First-principles data

* Ca3YRhO6 [R-3c]: r²SCAN cell volume per atom 12.7 Å3/atom
* trigonal TiCr₄Te₈ [P3̄m1]: r2SCAN+rVV10 first-neighbor distance r(Cr–Te) 2.73 angstrom, first-neighbor distance r(Ti–Te) 2.77 angstrom
* triclinic KIrHF₆ [P1]: r²SCAN net magnetization 0.091 T
* tetragonal Ir₅Hf₄Mg [P4/mmm]: r²SCAN ρ × λ (worst axis) 126 ×10⁻¹⁶ Ω m²
* RbCo2As2 [I4/mmm]: r²SCAN position of the reflectivity dip 530 nm, R_min at the reflectivity dip 33 %
* tetragonal V₂S [P4/nmm]: r2SCAN+rVV10 imaginary part of the interband dielectric function at 3 eV 17, imaginary part of the interband dielectric function at 5 eV 8.1
* RhSn [P213]: r²SCAN principal component of the electric field gradient at the rhodium site 1.81 ×10²¹ V/m², EFG asymmetry (Rh) 0.00, principal component of the electric field gradient at the tin site -9.09 ×10²¹ V/m², EFG asymmetry (Sn) 0.00
* orthorhombic Al₂CoTeO₈ [Cmmm]: r2SCAN+U G 138 GPa, E 345 GPa, negative ratio of transverse to axial strain 0.25, ρ 5.41 g/cm3, K 220 GPa, elastic anisotropy (universal index) 1.2